Simulation summary

At the RPBE level, GeSiTaTi (Pmm2) shows an average DOS within approximately ±0.2 eV of the Fermi level of 0.488 states/eV per atom. According to GGA-PBE, GeNbSiTa (Pmm2) has an average DOS within approximately ±0.2 eV of the Fermi level of 0.373 states/eV per atom. At the LDA (VWN) level, IIn<sub>4</sub>SSe<sub>2</sub> (Cm) (P = 4 GPa) shows an average DOS within approximately ±0.2 eV of the Fermi level of 0.389 states/eV per atom. At the GGA-PBEsol level, NdS (Fm-3m) (+2.4% uniaxial strain along [001], other dimensions held) shows an average DOS within approximately ±0.2 eV of the Fermi level of 1.757 states/eV per atom, a Fermi-surface average of v<sub>F</sub> of 1.469 10⁵ m/s, a spin polarization around the Fermi energy of 85.97 % and a highest spin moment of any atom of 3.727 μ_B. At the revPBE+D3(BJ) level, Ga<sub>2</sub>NSb (P3m1) (cell parameters taken from Ga<sub>2</sub>NAs) shows an average DOS within approximately ±0.2 eV of the Fermi level of 0.276 states/eV per atom and a Fermi-surface average of v<sub>F</sub> of 5.368 10⁵ m/s. At the GGA-PBE level, MoCoNiSi6 (I4mm) shows an average DOS within approximately ±0.2 eV of the Fermi level of 0.338 states/eV per atom. According to GGA-PBE, ordered NiGe<sub>0.25</sub>Si<sub>0.75</sub> (R3) has an average DOS within approximately ±0.2 eV of the Fermi level of 0.358 states/eV per atom, an isotropic shear modulus μ (Hill approximation) of 37.20 GPa, a Hill-averaged Young's modulus of 103.6 GPa, an elastic tensor component C<sub>11</sub> of 242.7 GPa, an elastic tensor component C<sub>12</sub> of 127.3 GPa and an elastic tensor component C<sub>13</sub> of 124.3 GPa. At the DFT-LDA level, N<sub>5</sub>Nb<sub>2</sub>Ti<sub>2</sub>V (R3m) (under biaxial strain of +0.5% in the (0001) plane) shows an average DOS within approximately ±0.2 eV of the Fermi level of 0.479 states/eV per atom, an elastic strain energy of 0.765 meV per atom and a half-trace of the in-plane stress tensor (compression negative) of 2.633 GPa.